{"compound": "Mg4TiSiO8", "space_group": "F-43m", "method": "MACE-MPA-0 (machine-learned potential)", "E_f [eV/atom]": -2.95}